Computed values

We ran HSE06-D3//r²SCAN+rVV10 on N<sub>2</sub>O on the 2×1 Si(100) surface, each dimer half NH<sub>2</sub>- and half H-terminated, with the NH<sub>2</sub> ends all on one side of the row (intact molecule, surface coverage 0.85 nm^-2) (remark: not checked against measurements; at best metastable, as a reacted form is lower in r2SCAN+rVV10) and found that its binding energy to the surface (negative if bound) is -0.22 eV.

We ran r²SCAN+rVV10//rev-vdW-DF2 on Ru(C6H6)(chd) adsorbed on Ru(10-15) precovered with 11.8 H per nm² (1.69 nm² cell, chd: 1,3-cyclohexadiene) (remark: the same calculation in rev-vdW-DF2 missed its lab check on clean surfaces) and found that its ΔE<sub>ads</sub> (negative for stable adsorption) is -3.16 eV.

We ran rev-vdW-DF2//r²SCAN+rVV10 on InEt3 adsorbed on hydroxylated β-Ga2O3(010), with 5.8 terminal OH and 5.8 bridging OH per nm² (intact molecule, surface coverage 0.73 nm^-2) (remark: not checked against measurements) and found that its binding energy to the surface (negative if bound) is -1.06 eV.

We ran CCSD(T)-corrected RPA+rSE//r²SCAN+rVV10 on acetic acid adsorbed on β-Si3N4(0001) with 6.0 OH and 6.0 NH per nm² (intact molecule, surface coverage 0.67 nm^-2) (remark: not checked against measurements; the surface is metastable, as it has a lower form) and found that its binding energy to the surface (negative if bound) is -0.73 eV.

When MoCl<sub>4</sub> adsorbed on the Mo(110) surface precovered with 6.2 × 10^14 O atoms/cm² (in-plane cell area 1.12 nm²) is calculated with r²SCAN+rVV10//rev-vdW-DF2 (remark: the same calculation in rev-vdW-DF2 missed its lab check on clean surfaces; the layer rearranges into a higher form than its reference, and a lower one may exist; it may split as it lands), the ΔE<sub>ads</sub> (negative for stable adsorption) is -4.80 eV.

We ran optB88-vdW//rev-vdW-DF2 on CuCl adsorbed on Al-terminated θ-CuAl2(001) precovered with 2.7 Al per nm² (in-plane cell area 1.46 nm²) (remark: the same calculation in rev-vdW-DF2 missed its lab check on clean surfaces; the surface itself rearranges; an adsorbed state may be short-lived) and found that its ΔE<sub>ads</sub> (negative for stable adsorption) is -3.86 eV.

When AlH3(N(CH3)3) adsorbed on Ir(111) precovered with 11.6 Al per nm² (in-plane cell area 1.03 nm²) is calculated with r²SCAN+rVV10//rev-vdW-DF2 (remark: the same calculation in rev-vdW-DF2 missed its lab check on clean surfaces; the surface itself rearranges; an adsorbed state may be short-lived; the search may have missed a lower arrangement of the layer), the ΔE<sub>ads</sub> (negative for stable adsorption) is -1.67 eV.

We ran rev-vdW-DF2 on CH<sub>3</sub>NCH<sub>2</sub> adspecies on the Si termination of tetragonal WSi<sub>2</sub>(112) (remark: this method missed its lab check; the surface itself rearranges) and found that its ΔE<sub>ads</sub> (negative for stable adsorption) is -1.72 eV and its formation energy relative to CH<sub>4</sub>(g), NH<sub>3</sub>(g) and H<sub>2</sub>(g) is 1.39 eV.

When H2O adsorbed on fluorinated MgO(111), with 13.1 bridging F per nm² (intact molecule, surface coverage 1.09 nm^-2) is calculated with rev-vdW-DF2//r²SCAN+rVV10 (remark: not checked against measurements), the binding energy to the surface (negative if bound) is -0.09 eV.

We ran RPBE-D3//r²SCAN+rVV10 on HCl adsorbed on bare In0.5Ga0.5As(110) (coverage 0.69 per nm², intact) (remark: the same calculation in r2SCAN+rVV10 missed its lab check; the alloy is an ordered stand-in; at best metastable, as a reacted form is lower in r2SCAN+rVV10) and found that its binding energy to the surface (negative if bound) is -0.40 eV.

When SiMe3(OEt) adsorbed on amorphous SiO2 with 4.1 Si-CH3 per nm² (coverage 0.69 per nm², intact) is calculated with ωB97M-V//r²SCAN+rVV10 (remark: not checked against measurements; one small patch, and a learned potential made the glass), the binding energy to the surface (negative if bound) is -0.71 eV.

We ran r²SCAN+rVV10 on Mo(NtBu)2(NMe2)2 adsorbed on TiN(111), with a full layer of NH in the places of the next N (intact molecule, surface coverage 0.68 nm^-2) (remark: not checked against measurements; an idealized termination) and found that its binding energy to the surface (negative if bound) is -0.97 eV.

When AlMe3 adsorbed on bare tetragonal SrTiO3(001), TiO2-ended (intact molecule, surface coverage 0.83 nm^-2) is calculated with rev-vdW-DF2//r²SCAN+rVV10 (remark: not checked against measurements; the real surface's reconstruction is left out; counts from the monomer, though the vapour can be largely dimers; at best metastable, as a reacted form is lower in r2SCAN+rVV10), the binding energy to the surface (negative if bound) is -2.03 eV.

We ran rev-vdW-DF2 on W(110) with adsorbed HCOOH (remark: this method missed its lab check) and found that its ΔE<sub>ads</sub> (negative for stable adsorption) is -1.81 eV and its formation energy relative to H<sub>2</sub>O(g), CH<sub>4</sub>(g) and H<sub>2</sub>(g) is 0.16 eV.

When SiMe2Cl2 adsorbed on hydroxylated monoclinic HfO2(-111), with 2.3 terminal OH and 2.3 bridging OH per nm² (intact molecule, surface coverage 0.76 nm^-2) is calculated with ωB97M-V//r²SCAN+rVV10 (remark: not checked against measurements; partly dissociated, with a bond stretched by over 18%; at best metastable, as a reacted form is lower in r2SCAN+rVV10), the binding energy to the surface (negative if bound) is -1.31 eV.

We ran HSE06-D3//r²SCAN+rVV10 on GaMe3 adsorbed on amorphous Al2O3 with 7.2 OH per nm² (coverage 0.90 per nm², intact) (remark: not checked against measurements; one small patch, and a learned potential made the glass; the surface is metastable, as it has a lower form; a bond of the surface opens) and found that its binding energy to the surface (negative if bound) is -1.38 eV.